Simulation summary

With optPBE-vdW, we obtain for TiPSe (Immm) a density of electronic states g(E) within roughly 0.2 eV on either side of the Fermi level of 0.173 states/eV per atom.
Calculations on TaNiSi (C2/m) with r2SCAN meta-GGA yield a formation energy per atom of -0.62 eV atom⁻¹.